Computed values

an independent-particle absorption spectrum (r2SCAN+rVV10, shifted to HSE06's gap) gives trigonal Y2SiIBr in P3m1 (gap: HSE06, wavelength: 1310, thickness: 500) a theoretical offset of the absorption edge above E_g of 0.47 eV, a polarization anisotropy of the absorption onset of 0.57 eV, a linear absorption coefficient at a wavelength of 1310 nm of 12.36 per μm and a theoretical maximum solar cell efficiency for a film 500 nm thick of 7.1 %.

an independent-particle absorption spectrum (r2SCAN, shifted to HSE06's gap) gives orthorhombic anhydrous calcium sulfate in Fmm2 (gap: HSE06, wavelength: 589, thickness: 500) a theoretical offset of the absorption edge above E_g of 0.86 eV, a polarization anisotropy of the absorption onset of 0.05 eV, a linear absorption coefficient at a wavelength of 589 nm of 0.00 per μm, a theoretical maximum solar cell efficiency for a film 500 nm thick of 0.0 % and an Abbe value of 81.0.

an independent-particle absorption spectrum (r2SCAN+rVV10, shifted to HSE06's gap) gives orthorhombic PtK2P2 in Cmcm (gap: HSE06, wavelength: 589, thickness: 500) a theoretical offset of the absorption edge above E_g of 0.19 eV, a polarization anisotropy of the absorption onset of 0.67 eV, a linear absorption coefficient at a wavelength of 589 nm of 24.88 per μm, a theoretical maximum solar cell efficiency for a film 500 nm thick of 27.8 %, a refractive index at a wavelength of 589 nm of 3.23 and a birefringence at a wavelength of 589 nm of 0.862.

an independent-particle absorption spectrum (r2SCAN+U, shifted to HSE06's gap) predicts that TlCrF3 in I4/mcm (gap: HSE06, wavelength: 589, thickness: 500) has a theoretical offset of the absorption edge above E_g of 0.23 eV, a polarization anisotropy of the absorption onset of 0.01 eV, a linear absorption coefficient at a wavelength of 589 nm of 0.00 per μm, a theoretical maximum solar cell efficiency for a film 500 nm thick of 8.6 %, a refractive index at a wavelength of 589 nm of 1.95 and a birefringence at a wavelength of 589 nm of 0.117.